DFT results

According to rev-vdW-DF2 with spin-orbit coupling, the ML MoSe2/ML Ga2Se3 vdW heterostructure (Ga2Se3 in the polar α-In2Se3 phase) (2×2 on √3×√3 cells, rotated by 30°, the polar layer strained to fit, as the polar layer's dipole switches from away from MoSe2 to toward it) (remark: not checked against measurements) has a Δ[⟨φ⟩(MoSe2 atoms) − ⟨φ⟩(polar-layer atoms)] of 0.969 V. At the r²SCAN+rVV10 level, antipolar orthorhombic (Pbca) Hf0.5Zr0.5O2 (stress-free, one quasi-random Hf16Zr16O64 cell) shows an effective coordination number (ECN) of Hf of 6.9, an average bond length lav of Hf of 2.136 Å, an effective coordination number (ECN) of Zr of 6.8, an average bond length lav of Zr of 2.148 Å, an effective coordination number (ECN) of O of 3.5 and an average bond length lav of O of 2.140 Å. At the r²SCAN+rVV10 level, atomic N adsorbed on chlorinated monoclinic HfO2(-111), with 2.3 terminal Cl and 6.9 bridging Cl per nm² (coverage of 0.76 × 10¹⁴ cm⁻²) (remark: not checked against measurements; at best metastable, as a reacted form is lower in r2SCAN+rVV10) shows an E_slab+ads − E_slab − E_ads,free of -0.84 eV and an adsorption energy relative to ½ N2 of 3.96 eV. According to PBEsol, the band of the antisymmetric deformation of CH3 bonded to Si (6 modes per cell) at the reacting site after the step N-H* + SiMe3(NMe2) → N-SiMe3* + HNMe2 on Si(100)-(2×1), with one NH2 and one H on each dimer, and every NH2 on the same side of the row (1.2 nm² cell) (remark: not checked against measurements; the product may have lower forms; rough, from few k-points) has an IR intensity per cell summed over both in-plane directions of 45 km/mol. According to HSE06, one N atom replacing one O atom in a-In2O3 (mean over 9 sites with 4 In around the replaced O) (remark: a learned potential made the glass; not checked against measurements, and a related check on crystals missed) has a charge-state transition level (+1/-1) referenced to the VBM of 1.66 eV. According to rev-vdW-DF2, an adlayer of CH3CH(CH2)CH3 on Al-terminated γ-TiAl(110) (A = 1.37 nm²) (remark: not checked against measurements; the surface itself rearranges; at best metastable in rev-vdW-DF2; may be far too high, as forms that rebuild the surface were set aside) has an average formation energy per adsorbate with respect to CH4 and H2 gases, 6.6 adsorbates/nm² of 3.45 eV. At the TASK level, interstitial-type H defect near the boundary of non-crystalline Al2O3 on non-crystalline SiO2 (amorphous SiO2 layer, 5.1 Å away from interface 1, bonded to 1 oxygen when the charge is +1 and to 1 silicon when it is -1) (remark: one site in one model; shallow levels aren't counted; its depth differs with its charge) shows a most stable defect charge state with the Fermi energy at the amorphous Al2O3 valence-band edge of 1 e and a q at EF = E_CBM of amorphous Al2O3 of -1 e. At the rev-vdW-DF2 level, CH2CH adsorbed on Al/Rh-terminated RhAl(110) shows a minimum adsorbate–surface C–Rh distance of 2.09 Å, a minimum adsorbate–surface C–Al distance of 2.29 Å, a longest carbon-hydrogen bond length in the adsorbate of 1.12 Å and a r(C–C) within the adsorbate of 1.42 Å. According to r²SCAN+rVV10, the band of the twist of CH2 bonded to C and Si (mixed with the rock of CH3 bonded to C; the higher in wavenumber of 2 such; one mode per cell) at the reacting site after the step N-H* + Si(nPr)Cl3 → N-Si(nPr)Cl2* + HCl on β-Si3N4(0001) with 6.0 NH2 and 6.0 NH per nm² (1.5 nm² cell) (remark: the product may have lower forms) has a fraction of the band's vibrational character from the assigned motion of 35 %. At the r2SCAN level, an O atom (of a hydroxyl; neighbours Ga at 2.05 Å (which has 4 O), In at 2.30 Å (6 O), In at 2.39 Å (5 O); H at 0.987 Å; 0.99 Å from the defect) at an O vacancy holding two H (charge +2; as one H on metal and a hydroxyl; the missing O was bonded to 2 In, 1 Ga and 1 Zn; nearest metals Ga at 1.7 Å, Zn at 2.0 Å, In at 2.6 Å, In at 2.9 Å and Ga at 3.1 Å) in amorphous InGaZnO4 of low density (5.53 g/cm³) (remark: such values missed their lab check; a learned potential made the glass) shows a nuclear quadrupole coupling constant C_Q of ¹⁷O of -5.45 MHz and an asymmetry parameter η of the electric field gradient tensor of 0.30. According to r²SCAN-D4//ωB97X-D3(BJ), the gas-phase dissociative ionization e⁻ + C6HF5 → C6HF4 (SMILES Fc1[c]cc(F)c(F)c1F) + F⁺ + 2 e⁻ (parent molecule: pentafluorobenzene) has a 0 K thermochemical limit for the reaction of 22.69 eV. According to ωB97X-D3(BJ), gaseous Ta(SiCl2F)F4 has an electric dipole moment of 1.40 D. According to r2SCAN, oxygen interstitial in an amorphous HfO2 capacitor stack with Pt(111) electrodes (1.9 angstrom from the electrode's outer atomic plane at interface no. 2, 9.9×10¹³ per square centimetre) (remark: one site in one model) has a number of electrons donated to the metal gate by the defect, Bader partitioning of -0.83, a d_min of the O atom (bond to Hf) of 2.03 Å and a net Bader charge of the O atom of -1.14 e. According to r²SCAN-D4//ωB97X-D3(BJ), the gas-phase dissociation IrCp(CO)2 → Ir(CO)2 + Cp (remark: not checked against measurements) has a bond dissociation energy D_0 of 4.08 eV. According to RPBE on rescaled rev-vdW-DF2 geometries, substitutional Cu at a lattice site 2.2 Å below the stepped Ir(211) surface (remark: the same calculation in rev-vdW-DF2 missed its lab check on pure metals) has an energy to replace one iridium atom with copper using the elemental solids as reservoirs of 0.09 eV and an E_segr from a like site at 4.6 Å depth to this site (negative if exothermic) of -0.44 eV. According to r2SCAN, an O vacancy near the interface of HfO2 on SiO2 on Si(001) (1.6 Å into the amorphous HfO2 from interface 2, the first interface of SiO2 with HfO2, at a site bonded to 3 Hf, Fermi level at the VBM of Si, against O2 molecules) (remark: one site in one model; the defect moves or rebonds away from this site; not checked against measurements) has an E^f (q = 0) of 5.71 eV.